According to SevenNet-0+D3(BJ) (machine-learned potential), RuZrLiAs in #216 has a lowest Γ-point phonon frequency excluding acoustic modes (imaginary reported as negative) of 94.69 cm-1.

According to r2SCAN meta-GGA, CaB2SiS6 in P1 has a lowest Γ-point phonon frequency excluding acoustic modes (imaginary reported as negative) of 69.57 cm-1, a mean high-frequency relative permittivity of 5.518 and a long-wavelength refractive index n∞ averaged over polarisation directions of 2.349.

At the r2SCAN+rVV10 level, ordered WSe0.5STe0.5 in #8 (+1% uniaxial deformation along [001], cell otherwise fixed) shows a lowest Γ-point phonon frequency excluding acoustic modes (imaginary reported as negative) of 19.82 cm-1.

At the HSE06+D3(BJ) level, Zr2SiAsTe2 in #115 ((001) biaxial strain, ε∥ = +2.25%, ε⊥ = 0) shows a lowest Γ-point phonon frequency excluding acoustic modes (imaginary reported as negative) of 76.77 cm-1.

At the rVV10 level, 1T-silicon ditelluride in #164 (-1.2% (0001) biaxial strain) shows a lowest Γ-point phonon frequency excluding acoustic modes (imaginary reported as negative) of 78.13 cm-1.

At the r2SCAN meta-GGA level, Al4N3P in #25 shows a lowest Γ-point phonon frequency excluding acoustic modes (imaginary reported as negative) of 178.4 cm-1.

According to DFT (PBEsol), ordered Cs0.5Rb0.5KAuSb in #6 has a lowest Γ-point phonon frequency excluding acoustic modes (imaginary reported as negative) of 28.19 cm-1.

At the DFT (PBEsol) level, TiTaNbIr in F-43m (-0.5% biaxial strain in the (001) plane) shows a lowest Γ-point phonon frequency excluding acoustic modes (imaginary reported as negative) of 158.4 cm-1.

At the DFT (PBEsol) level, In5GaAs2Sb4 in C2 shows a lowest Γ-point phonon frequency excluding acoustic modes (imaginary reported as negative) of 39.02 cm-1.

According to DFT (PBEsol), HfTaCSb in P-6m2 has a lowest Γ-point phonon frequency excluding acoustic modes (imaginary reported as negative) of 65.63 cm-1, a basal-plane ρe-ph at room temperature of 19.52 μΩ-cm, a 300 K lattice-scattering resistivity along c of 31.55 μΩ-cm, a λe-ph of 0.392 and an average distance an electron travels between collisions at room temperature of 7.530 nm.

At the PET-OMat-S (machine-learned potential) level, ordered Cs0.5Rb0.5LiTe in #99 shows a lowest Γ-point phonon frequency excluding acoustic modes (imaginary reported as negative) of 51.59 cm-1, a lattice thermal conductivity at room temperature, averaged over x, y and z of 0.911 W m⁻¹ K⁻¹, a κ_lat ⊥ c at room temperature of 1.129 W m⁻¹ K⁻¹, a κL along the c axis at room temperature of 0.475 W m⁻¹ K⁻¹ and an isotopically pure lattice thermal conductivity κ_pure at room temperature, averaged over x, y and z of 0.920 W m⁻¹ K⁻¹.

According to DFT-LDA, skippenite (Bi2Se2Te) in #166 (+1.5% (0001) biaxial strain) has a lowest Γ-point phonon frequency excluding acoustic modes (imaginary reported as negative) of 45.65 cm-1.

According to r2SCAN meta-GGA, InSc7O12 in #6 has a lowest Γ-point phonon frequency excluding acoustic modes (imaginary reported as negative) of -34.92 cm-1, a mean high-frequency relative permittivity of 5.082 and a long-wavelength refractive index n∞ averaged over polarisation directions of 2.254.

According to DFT (PBEsol), NiVEuAs2 in #119 has a lowest Γ-point phonon frequency excluding acoustic modes (imaginary reported as negative) of 91.08 cm-1.

At the r2SCAN+rVV10 level, PdMo2Te3Se3 in #146 shows a lowest Γ-point phonon frequency excluding acoustic modes (imaginary reported as negative) of -85.94 cm-1.

According to rVV10, magnesium gallium selenide (MgGa2Se4) in #166 (in the MgAl2Se4 lattice) has a lowest Γ-point phonon frequency excluding acoustic modes (imaginary reported as negative) of 33.93 cm-1.

At the r2SCAN meta-GGA level, In3Ga5P2As6 in R3m (+0.8% biaxial strain in the (0001) plane) shows a lowest Γ-point phonon frequency excluding acoustic modes (imaginary reported as negative) of 27.54 cm-1.

According to HSE06 hybrid DFT, molybdenum triboride (MoB3) in #166 (+1.6% (0001) biaxial strain) has a lowest Γ-point phonon frequency excluding acoustic modes (imaginary reported as negative) of 257.3 cm-1.

At the r2SCAN+D3(BJ) level, strontium metatantalate (SrTa2O6) in #12 shows a lowest Γ-point phonon frequency excluding acoustic modes (imaginary reported as negative) of 106.2 cm-1, a mean high-frequency relative permittivity of 3.629 and a long-wavelength refractive index n∞ averaged over polarisation directions of 1.905.

At the GAM level, AlAgPdHf in #216 shows a lowest Γ-point phonon frequency excluding acoustic modes (imaginary reported as negative) of 122.3 cm-1.

At the GAM level, cubic pyrochlore calcium pyrotantalate (pressure: 2.5 GPa) shows a lowest Γ-point phonon frequency excluding acoustic modes (imaginary reported as negative) of -64.70 cm-1, a mean high-frequency relative permittivity of 4.835, a long-wavelength refractive index n∞ averaged over polarisation directions of 2.199 and a linear birefringence (e-ray index minus o-ray index) of 0.000.

According to HSE12s+SOC, GaZn2W in #123 has a lowest Γ-point phonon frequency excluding acoustic modes (imaginary reported as negative) of 138.1 cm-1.

According to DFT (PBEsol), CuZr2Ge in #123 (in the Ti2CuGe lattice) has a lowest Γ-point phonon frequency excluding acoustic modes (imaginary reported as negative) of 121.4 cm-1.

At the DFT (PBEsol) level, chalcopyrite magnesium germanium phosphide (+2.4% uniaxial deformation along [001]) shows a lowest Γ-point phonon frequency excluding acoustic modes (imaginary reported as negative) of 98.68 cm-1, a mean high-frequency relative permittivity of 9.803 and a long-wavelength refractive index n∞ averaged over polarisation directions of 3.131.